First-principles data

r2SCAN meta-GGA run on PtSeS (space group F-43m), temperature: 300 finished: max. principal κL (300 K, BTE, r2SCAN) = 36.57 W/(m K), average lattice thermal conductivity κL at 300 K without isotope scattering (Boltzmann transport equation, r2SCAN) = 37.82 W/(m K), proportion of heat-carrying phonon scattering due to four-phonon interactions in an r2SCAN BTE calculation at 300 K = 6.0 %, κ-weighted median phonon MFP (r2SCAN, BTE, 300 K) = 430.9 nm, lattice thermal conductivity κa at 300 K from r2SCAN BTE calculations = 36.57 W/(m K), b-axis κl at T = 300 K obtained by solving the BTE with the r²SCAN functional = 36.57 W/(m K)
r2SCAN meta-GGA run on cubic sodium auride (NaAu) (space group Fm-3m, #225) finished: volume per atom = 25.9 Å3/atom
r2SCAN meta-GGA run on tetragonal MgHfZr (space group I4mm, #107) finished: theoretical density = 7.07 g cm⁻³, formation energy with respect to competing phases = 28 meV/atom, cohesive energy (E_coh) = 4.58 eV atom⁻¹, Fermi-level density of states = 0.55 per eV per atom
r2SCAN+U run on rhombohedral V2Mo2O11 (space group R-3m, #166) finished: shear modulus μ = 32 GPa, tensile modulus = 80 GPa
r2SCAN meta-GGA run on GaN (space group Fm-3c) finished: K0 = 123 GPa; vs experimental value: GaN (wurtzite, P63mc): bulk modulus = 195 GPa
r2SCAN meta-GGA run on HgSn4 (space group P6/mmm) finished: volume per atom = 27.3 Å3/atom
r2SCAN meta-GGA run on orthorhombic Co3NiB2(100) (space group Pma2, #28) finished: surface energy = 2.79 J m⁻²
Boltzmann equation in r2SCAN run on rhombohedral LaOs3IrSb12 (space group R-3, #148), temperature: 300 finished: direction-averaged lattice contribution to the thermal conductivity at 300 K from Boltzmann transport theory at the r2SCAN level = 1.99 W/(m K), 300 K lattice thermal conductivity (LTC) in the lowest-κ direction from r2SCAN Boltzmann transport calculations = 1.95 W/(m K), ratio of κL in the most conductive direction to that in the least conductive at 300 K (Boltzmann transport, r²SCAN) = 1.03, mean phonon Γ/ω (r2SCAN, 300 K) = 1.5 %, fractional contribution of intermode tunnelling to κph at T = 300 K from the phonon Boltzmann equation in r2SCAN = 8.82 %